Simulation summary

r2SCAN+rVV10 on rescaled rev-vdW-DF2 geometries run on P_Si defect 0.6 Å beneath the Ni-terminated (100) surface of δ-Ni2Si, lattice constants ordered b < a < c (remark: the same calculation in rev-vdW-DF2 missed its lab check on pure metals; the clean slab may be magnetic) finished: substitution energy (P taken from gaseous PH3 minus 3/2 H2, Si returned to solid Si) = -0.82 eV
rev-vdW-DF2//r2SCAN+rVV10 run on SiMe3(OEt) adsorbed on α-cristobalite SiO2(101) with 4.9 single silanols per nm², molecularly adsorbed at 0.61 per nm² (remark: the same calculation in r2SCAN+rVV10 missed its lab check) finished: adsorption energy (negative if bound) = -0.82 eV
DFT (PBEsol) run on wurtzite ZnO with Ca on 41.7% of the cation sites, stress-free, one quasi-random Zn28Ca20O48 cell (remark: not checked against measurements) finished: static permittivity perpendicular to c (at fixed strain) = 9.03, static permittivity along c (at fixed strain) = 11.82
B2GP-PLYP-D3(BJ)//ωB97X-D3(BJ) run on gaseous InMe2(OiPr), name: isopropoxodimethylindium (remark: not checked against measurements) finished: vertical ionization energy = 9.02 eV, adiabatic ionization energy = 8.19 eV, adiabatic electron affinity = 0.50 eV, anion vertical detachment energy = 1.36 eV
rev-vdW-DF2//r2SCAN+rVV10 run on initially bare monoclinic HfO2(-111), after adsorbing 1.5 HCl per nm², 1.31 nm² cell finished: shift of the vacuum level from the unmodified surface (against the potential deep in the slab) = 0.06 eV
r2SCAN (VASP) run on Ge in Fd-3m, Ge-site In at the (111) ISF, charge state 0, carrier included as in heavily doped material, relative to the bulk site (remark: not checked against measurements) finished: site energy (0.4 Å from the fault's middle, in hexagonal stacking) = -0.101 eV, site energy (2.9 Å from the fault's middle, in hexagonal stacking) = -0.072 eV, site energy (3.7 Å from the fault's middle, in cubic stacking) = -0.048 eV, site energy (10.3 Å from the fault's middle, in cubic stacking) = -0.005 eV
PBE0-D3(BJ) on r2SCAN+rVV10 geometries run on amorphous phase of Al2SiO5, one He atom, deepest energy well in a single cell, centered 2.55 Å from the closest atom of the undisturbed matrix, with a closest contact of 2.58 Å between He and O (remark: not checked against measurements; a learned potential made the glass) finished: solution energy (from the free gas, negative if bound) = 0.06 eV
PBE0-D3(BJ)/SMD//B3LYP-D4 with no outer waters run on aqueous conversion of [In(C2H7NO)(H2O)4]³⁺ (octahedral, singlet, ligand bound by 1 alcohol OH and 1 amine N, protonated at coordinated alcohol O) to [In(C2H7NO)(H2O)5]³⁺ (octahedral, singlet, ligand bound by 1 amine N, protonated at alcohol O), balanced by liquid water; ligand, in any protonation state: ethanolamine (remark: not checked against measurements) finished: standard Gibbs energy change at 25 °C = 11.0 kJ/mol
r2SCAN+rVV10 run on amorphous TiO2 with 4.1 OH per nm², reaction O-H* + Ru(dmpd)2 → O-Ru(dmpd)* + Hdmpd (Ru(dmpd)2 = bis(2,4-dimethylpentadienyl)ruthenium), 1.46 nm² cell (remark: one patch of a glass that a learned potential made) finished: length of the new Ru-O bond in the product = 1.89 Å
B3LYP-D4/C-PCM run on the third transition state in the aqueous cleavage of the Si-Ge bond of SiH(OH)2-GeH3 (a cluster model of SiGe) by HF2⁻, 3 further explicit waters, etchant at 1 mol/L, associative path; at this point: 3 H transfers finished: Si-Ge distance (bond to the leaving group) = 4.161 Å, magnitude of the imaginary frequency = 1342 cm-1
rev-vdW-DF2//r2SCAN+rVV10 run on bare Mo(110), reaction benzotriazole → C6H4N3* + H* (by N-H scission), 1.12 nm² cell (remark: not checked against measurements) finished: reaction energy (from the separated reactants to the adsorbed products, with the surface annealed) = -4.37 eV
scalar-relativistic r2SCAN run on an isolated pair of neutral P and Sn atoms, lowest electronic state found, spin-unrestricted finished: expectation value of S² (2 Å apart) = 0.76, expectation value of S² (2.2 Å apart) = 0.76
HSE06 ΔSCF on r2SCAN geometries run on amorphous In-Ga-Zn oxide (In:Ga:Zn = 1:3:6), O atom (of a hydroxyl; neighbours Zn at 1.96 Å (which has 4 O), Zn at 1.96 Å (5 O); H at 0.974 Å; 0.97 Å from the defect) at interstitial H (charge -1; as a hydroxyl; nearest metals Zn at 2.4 Å, Zn at 2.4 Å, Zn at 2.6 Å, Zn at 2.7 Å and In at 2.7 Å) (remark: a learned potential made the glass; it may ionize in a larger cell; metals trap two of the electrons, and in HSE06 such forms are almost never as stable as charge +1; without the cell's charged background, about 0.2 eV higher per unit of positive charge) finished: core-level O 1s binding-energy shift (relative to its element's mean in the defect-free film) = 0.73 eV
DFT (PBEsol) run on fluorite-type CoSi2 in Fm-3m, Zr on Co's site next to a vacancy of Co, in the lowest form on its migration path (remark: a rival form or path lies close; not checked against measurements) finished: lowest principal value of the elastic dipole (positive if it expands the crystal) = 2.2 eV, middle principal value of the elastic dipole (positive if it expands the crystal) = 19.3 eV, highest principal value of the elastic dipole (positive if it expands the crystal) = 20.5 eV
DFT (r2SCAN) run on ZrSiO4 in I4_1/amd, H interstitial migration, path: the lowest for long-range travel along one line, charge +1 (remark: not checked against measurements) finished: migration barrier at a hydrostatic volume change of -1.5% = 0.368 eV, migration barrier at a hydrostatic volume change of +1.5% = 0.375 eV, migration barrier at -2% biaxial strain in the (001) plane = 0.343 eV, migration barrier at +2% biaxial strain in the (001) plane = 0.404 eV, migration barrier at -1% strain under uniaxial stress along [100] in the most favourable orientation = 0.395 eV, migration barrier at +1% strain under uniaxial stress along [100] in the most favourable orientation = 0.410 eV
B2GP-PLYP-D3(BJ)//ωB97X-D3(BJ) run on the gas-phase dissociative electron attachment e⁻ + AlCl(PH3) → Al(PH3) + Cl⁻ (remark: not checked against measurements) finished: thermochemical threshold energy at 0 K = 1.46 eV
ωB97M-V//ωB97X-D3(BJ) run on H-loss channel forming CFClBr⁻ in DEA to gaseous CHFClBr (remark: not checked against measurements) finished: thermochemical threshold energy at 0 K = 1.91 eV
HSE06-D3//r2SCAN+rVV10 run on HfI4 adsorbate on a hydroxylated monoclinic ZrO2(-111) surface with a bridging OH coverage of 4.5 per nm², molecularly adsorbed at 0.75 per nm² (remark: not checked against measurements; a bond of the surface opens) finished: adsorption energy (negative if bound) = -4.14 eV
scalar-relativistic r2SCAN run on an isolated pair of neutral Al and Cs atoms, lowest electronic state found, positive if the Cs end is positive finished: dipole moment (0.25 Å apart) = 0.40 D, dipole moment (0.3 Å apart) = -4.44 D, dipole moment (0.35 Å apart) = -3.98 D, dipole moment (0.4 Å apart) = -3.49 D, dipole moment (0.45 Å apart) = -1.46 D, dipole moment (0.5 Å apart) = -2.04 D
r2SCAN+rVV10 run on Mg/Ti co-doped rocksalt GaN with 25% Mg and 25% Ti on the cation sites, zero stress, one Ga24Mg12Ti12N48 special quasirandom structure (SQS) (remark: not checked against measurements) finished: lattice constant a = 4.247 Å
DFT (PBEsol) run on rutile TiO2 with 2 Nd for Ti and 1 O vacancy in 8 formula units, lowest arrangement found, stress-free, space group P1, the ideal rutile cell's axes a ≤ b (remark: the same calculation in r2SCAN+rVV10 missed its lab check; the rutile cell is partly reconstructed; undoped rutile TiO2 comes out much too soft) finished: soft-mode frequency along a = 237 cm-1, soft-mode frequency along b = 186 cm-1, soft-mode frequency along c = 125 cm-1, soft-mode share of the ionic permittivity along a = 0.18, soft-mode share of the ionic permittivity along b = 0.11, soft-mode share of the ionic permittivity along c = 0.14
r2SCAN + one-dimensional multiphonon theory with HSE06 coupling run on 4H-SiC, C on the Si site complexed with the H interstitial, at a cubic (k) Si lattice site, total spin moment 1 μB in the 0 charge state and 0 μB in the -1 charge state (remark: such values missed their lab check badly, and real capture can be far faster) finished: direct multiphonon capture cross-section at 300 K (electron capture at charge 0) = 4.2e-14 cm²
rev-vdW-DF2 run on reaction Ru(CH2CHCHCH2)(PhEt)* → Ru(CH2CHCHCH)(PhEt)* + H* on Ru(0001), PhEt: ethylbenzene (remark: this method puts whole depositions too far uphill) finished: reaction energy (each species adsorbed separately) = -0.86 eV
LAK run on YRh3C in Pm-3m, cell and coordinates from the r²SCAN meta-GGA finished: mean Fermi velocity = 5.71 ×10⁵ m/s
DFT (PBEsol) run on orthorhombic NiSi in Pnma, Co replacing Ni complexed with a vacant Ni site, at the lowest point of the migration energy curve (remark: a rival form or path lies close; not checked against measurements) finished: relaxation volume = -5.2 Å³
DFT (r2SCAN) run on Heusler Ni2TiIn, cell and coordinates from the r²SCAN meta-GGA (remark: the lattice has imaginary phonons at 295 K in one or more functionals) finished: product ρλ of resistivity and mean free path (constant mean free path) = 10.3 ×10⁻¹⁶ Ω m²
hybrid DFT (HSE06) run on near-interface Si dangling-bond defect backed by one N and two C at nitrided SiO2 on 4H-SiC(11-20), 0.6 Å into the 4H-SiC from interface 1, total charge +1, reaction: among the atoms of Si-H, a step that forms C-H (remark: one path at one site in one model; the end differs between HSE06 and r2SCAN; this method missed its lab check) finished: energy of the final state relative to the neutral passivated site alone and a hole at the valence edge of 4H-SiC = 1.99 eV
LAK on r2SCAN geometries run on non-crystalline In–Ga–Zn oxide with [In]:[Ga]:[Zn] = 2:1:3, O atom (bonded to 1 Ga and 2 Zn; 2.95 Å from the defect) at an O vacancy holding one H (charge -1; as H on metal; the missing O was bonded to 2 In, 1 Ga and 1 Zn; nearest metals In at 2.1 Å, Zn at 2.1 Å, Ga at 2.1 Å, In at 2.2 Å and Zn at 3.3 Å) (remark: such values missed their lab check; a learned potential made the glass; metals trap two of the electrons, and in HSE06 such forms are almost never as stable as charge +1; includes a lasting rearrangement of the glass) finished: quadrupole coupling C_Q of ¹⁷O = 2.19 MHz
DFT (PBEsol) run on Ni5Ga3 in Cmmm, r2SCAN structure, axes c < a < b finished: mean Fermi velocity = 4.23 ×10⁵ m/s
PBEsol on r2SCAN+rVV10 geometries run on Al in place of Hf paired with a vacancy of O at the 180° domain wall on (100) in polar orthorhombic (Pca21) HfO2, with the tetragonal pattern reversed and the polar layers in register, charge +1, defect at (0, 0, 0) and (0.25, -0.25, 0.25) of the non-polar parent's cell, 3-fold O site, one defect per 51 Å² of wall (remark: not checked against measurements; the defect changes its form as the wall passes; uncorrected for its images' field, which can attract the wall) finished: size of its energy difference between the two domains = 0.018 eV
ωB97X-D3(BJ) run on gaseous TaCl2Br3, name: tribromodichlorotantalum finished: zero-point energy = 0.146 eV, lowest harmonic wavenumber = 41 cm-1, highest harmonic wavenumber = 417 cm-1
rev-vdW-DF2 run on reaction Ta(CH3O)5(g) + 4 [AlCl3]2(g) + 7 H2(g) → Al3Ta(s) + 5 Al(CH3O)Cl2(g) + 14 HCl(g) (remark: this method missed its lab check, putting depositions too far uphill) finished: electronic reaction energy = 17.64 eV, reaction free energy with each gas at 1 bar (200 °C) = 12.08 eV, reaction free energy with each gas at 1 bar (300 °C) = 10.95 eV, reaction free energy with each gas at 1 bar (400 °C) = 9.85 eV